{"formula": "rhombohedral sodium tantalum oxide NaTaO3", "sg": "R-3", "case": "gap: HSE06, wavelength: 589, thickness: 500", "xc": "r2SCAN with independent particles and HSE06's gap, at long wavelengths", "long-wave refractive index by independent particles": 1.89, "long-wave birefringence by independent particles": 0.136}
{"formula": "monoclinic BeBF5", "sg": "Cc", "case": "gap: HSE06, wavelength: 150, thickness: 500", "xc": "r2SCAN+rVV10 with independent particles and HSE06's gap, at long wavelengths", "long-wave refractive index by independent particles": 1.33, "long-wave birefringence by independent particles": 0.005}
{"formula": "tetragonal barium copper sulfide BaCu2S2", "sg": "I4/mmm", "case": "gap: HSE06, wavelength: 589, thickness: 500", "xc": "r2SCAN with independent particles and HSE06's gap, at long wavelengths", "long-wave refractive index by independent particles": 2.75, "long-wave birefringence by independent particles": 0.024}
{"formula": "monoclinic ordered HfGeTe2.5Se0.5", "sg": "Cm", "case": "gap: G0W0, wavelength: 1064, thickness: 500", "xc": "r2SCAN+rVV10 with independent particles and G0W0's gap, at long wavelengths", "long-wave refractive index by independent particles": 3.60, "long-wave birefringence by independent particles": 0.553}